## hydroxylated (-111) surface of monoclinic HfO2 with 2.3 terminal and 2.3 bridging OH groups per nm², Hf atom (in C7H12HfNO; bonded to O, N and 5 C, and to 2 O of the surface) of the adsorbed product of the step O-Hf(C5H5)(NMe2)2* + H2O → O-Hf(C5H5)(NMe2)(OH)* + HNMe2 (earlier: HfCp(NMe2)3 binds at O-H and loses NMe2 as HNMe2), adsorption density 0.76 nm⁻²
PBEsol ΔSCF on r2SCAN+rVV10 geometries results
remark: its lab check passed, but had no case like this; its calibration, in a metal, may not carry over; the product may have lower forms; less sure for a transition metal in a compound
Hf 4f7/2 XPS binding energy referred to the vacuum level of the surface before adsorption and calibrated to a single measured peak: 20.91 eV